Simulation summary

* Si3P2 (C2/m, No. 12), temperature: 300: Boltzmann equation in r2SCAN average κ_L at 300 K (BTE, r2SCAN) 42.82 W/(m K)
* TmPS (Pnma), temperature: 300: Boltzmann equation in r2SCAN average κ_L at 300 K (BTE, r2SCAN) 6.60 W/(m K), lattice thermal conductivity along the least conductive direction at 300 K (r2SCAN) 3.21 W/(m K), lattice thermal conductivity anisotropy κ_max/κ_min at 300 K (r2SCAN) 2.7, mean relative phonon linewidth at 300 K (r2SCAN) 0.9 %, coherence fraction κ_C/(κ_P + κ_C) at 300 K from r2SCAN BTE calculations 3 %